Simulation summary

Task: estimate the r²SCAN result for substitutional Mg at the In site with added H near the interface between amorphous Al₂O₃ and bixbyite In₂O₃(001) (3.8 Å deep in bixbyite-phase In₂O₃, relative to interface 1) (remark: one site in one model; not checked against measurements).
Answer: binding energy (positive if bound) relative to interstitial H 7.3 Å into the bixbyite In2O3 (Fermi level at the VBM of bixbyite In2O3) 0.24 eV, binding energy (positive if bound) relative to interstitial H 7.3 Å into the bixbyite In2O3 (Fermi level at mid-gap of bixbyite In2O3) 0.62 eV and binding energy (positive if bound) relative to interstitial H 7.3 Å into the bixbyite In2O3 (Fermi level at the CBM of bixbyite In2O3) 0.62 eV